Simulation summary

At the harmonic free energies on rev-vdW-DF2 level, adsorbed layer of H atoms on Si-terminated Mo₅Si₃(110) (supercell area of 1.01 nm²) (remark: not checked against measurements; rough, and ignores reactions) shows a θ_eq(200 °C, 10 Pa H₂) of 1.0 per nm², a θ_eq(300 °C, 10 Pa H₂) of 0.0 per nm² and a θ_eq(400 °C, 10 Pa H₂) of 0.0 per nm².

According to transition-state theory on optB88-vdW//r²SCAN+rVV10 (no better than guessing on published processes), the initial uptake of RuO4 after the inhibitor 2,2,6,6-tetramethyl-3,5-heptanedione (enol) (100 Pa; a full layer wherever it stays) on bare Cu(111) versus methylated amorphous SiO₂ (SiOCH model) with 2.8 Si-CH₃ per nm² and 1.4 OH per nm² (partial pressure of the precursor: 10 Pa) (remark: r2SCAN+rVV10 missed its lab check on sticking probabilities; first steps on ideal surfaces, not a film's selectivity; one patch of a glass that a learned potential made; the slab may have a lower form; this approach missed its lab check on selectivity; uptake on Cu(111) may be too high; uptake on SiOCH may be too low) has a log10 of the uptake rate ratio of Cu(111) to SiOCH at 150 °C of 12.0, a log10 of the uptake rate ratio of Cu(111) to SiOCH at 250 °C of 10.5 and a log10 of the uptake rate ratio of Cu(111) to SiOCH at 350 °C of 9.5.

At the r²SCAN ΔSCF on HSE06 geometries level, the mean line of the regular Si atoms inside the amorphous SiO2 in a stack of HfO₂ (orthorhombic, (100) orientation) on SiO₂ (amorphous) (remark: one small model of the interface) shows a core-level Si 2p binding energy (from the valence band maximum of orthorhombic HfO2, calibrated to one measured line) of 100.82 eV.

At the DD-PBE0 level, substitutional N on the O site in amorphous Ga-Zn-O (Ga:Zn = 1:5) (O site with original O–Zn bond lengths of 1.85, 1.94, 2.02 and 2.44 Å, E_F at the CBM, referenced to ½N₂ and ½O₂) (remark: a learned potential made the glass; not checked against measurements, and a related check on crystals missed; a single hole may be bound too weakly; one site in one model; includes a lasting rearrangement of the glass) shows an E^f (q = 0) of 4.19 eV.

According to RPBE//rev-vdW-DF2, CH₂C* → CHC* + H* on the N-terminated ε-TaN(101̄1) surface has an activation barrier relative to the adsorbed reactant of 0.90 eV.

At the B2GP-PLYP-D3(BJ)//ωB97X-D3(BJ) level, Cl atom loss from gaseous SnOCl to form SnO (remark: not checked against measurements) shows a ΔE_diss(0 K) of 1.63 eV.

At the a collision-limit estimate on CCSD(T)//PBE0-D3(BJ) level, the gas-phase reaction TaF4(NEt2) → TaF4 + NEt2 (remark: not checked against measurements) shows a log₁₀ of the upper-bound high-pressure-limit rate coefficient in s⁻¹ at 200 °C of -21.0, a log₁₀ of the upper-bound high-pressure-limit rate coefficient in s⁻¹ at 300 °C of -13.8 and a log₁₀ of the upper-bound high-pressure-limit rate coefficient in s⁻¹ at 400 °C of -8.8.

According to B3LYP-D4/C-PCM, the transition state in the aqueous cleavage of the Ti-O bond of Ti(OH)3-OSi(OH)3 (a cluster model of a silicate of Ti) by water (3 further explicit waters, in pure water, hydrolysis; at this point: Ti-O breaks) has a Ti–O distance to the leaving group of 2.786 Å and an absolute value of the imaginary frequency of 74 cm⁻¹.

At the optB88-vdW//rev-vdW-DF2 level, NH adsorbed on Ru(0001) (remark: the same calculation in rev-vdW-DF2 missed its lab check) shows a reaction energy of formation from gaseous NH₃ and gaseous H₂ of -0.80 eV.

At the RPBE + Boltzmann transport level, L21 Ni₂HfAl (remark: the same calculation in r2SCAN missed its lab check; the mean free path is too short for Boltzmann transport to be reliable) shows an electron mean free path at 295 K, ρλ/ρ_ph of 2.67 nm and a current-weighted electron mean free path at 295 K of 3.08 nm.

According to r²SCAN+rVV10, rutile TiO2 with 2 La for Ti and 1 O vacancy in 8 formula units (lowest arrangement found, (001) film at +2% biaxial strain, space group P1, the ideal rutile cell's axes a ≤ b) (remark: this method missed its lab check; the rutile cell is partly reconstructed; r2SCAN+rVV10 missed a lab check of how strain shifts anatase's soft mode; undoped rutile TiO2 comes out much too soft) has a soft-mode wavenumber along a of 206 cm⁻¹, a soft phonon frequency for polarization along b of 148 cm⁻¹, a soft phonon frequency for polarization along c of 131 cm⁻¹, a Δε_soft/ε_ion along a of 0.11, a ratio of the soft-mode dielectric strength to the ionic permittivity along b of 0.11 and a soft-mode dielectric strength normalised to the sum over all polar phonons (E ∥ c) of 0.11.

According to transition-state theory on r²SCAN+rVV10, TiCl4 adsorbed on a full inhibitor layer of butanethiol (bound by BuSH → C4H9S* + ½ H2; 5.6 per nm²), less one molecule per cell, on bare TiN(100) (1.78 nm² cell, gas at 10 Pa) (remark: not checked against measurements; its electronic state is in doubt; the reference layer relaxed to a lower form; with estimated vibrations) has a log10 of the equilibrium site occupancy (fraction of sites) by the intact molecule at 250 °C, neglecting reactions of -8.6.